Simulation summary

We ran r²SCAN+rVV10 on HoErFeB6 (Pbam) (remark: 4f levels left out) and found that its calculated band gap is 0.00 eV. We ran DD-RSH-CAM with spin-orbit coupling on B$_{2}$AsP (I$\bar{4}$2d, no. 122) and found that its calculated excess of the least direct gap over the band gap by DD-RSH-CAM is 0.19 eV. We ran r²SCAN on Cu3As (I4/mmm) and found that its net moment is 0.00 μB/atom. We ran r²SCAN on Y$_{4}$SrSi$_{3}$O$_{13}$ (P$\bar{6}$, no. 174) and found that its net moment is 0.00 μB/atom. When antiperovskite Sr$_{3}$GeO (Pnma, no. 62) is calculated with r²SCAN+rVV10, the shear modulus is 37 GPa and the Young's modulus is 89 GPa. When ordered MnGe$_{0.25}$Si$_{0.75}$ (R3, no. 146) is calculated with r²SCAN, the net moment is 1.03 μB/atom. When Al$_{2}$InSb$_{3}$ (Cmc2$_{1}$, no. 36) is calculated with r²SCAN, the bulk modulus is 52 GPa. When Sn$_{2}$Ir (Fm$\bar{3}$m, no. 225) is calculated with r²SCAN, the net moment is 0.00 μB/atom. We ran r²SCAN on Zr$_{8}$BiTe$_{15}$ (Cm, no. 8) and found that its energy of formation is -0.99 eV/atom. We ran r²SCAN on Ir$_{3}$Si$_{2}$(11$\bar{2}$0) surface (P$\bar{3}$m1, no. 164) and found that its surface energy is 2.33 J/m2. We ran r²SCAN on BiSn$_{2}$Ir$_{3}$VTaZr (Cm, no. 8) and found that its volume is 20.2 Å³/atom. We ran r²SCAN+rVV10 on V$_{2}$O$_{5}$·3H$_{2}$O (P1, no. 1) and found that its density is 2.41 g/cm³ and its cohesive energy is 4.57 eV/atom. As measured, V2O5(H2O)3 (navajoite) has a density of 2.56 g/cm³.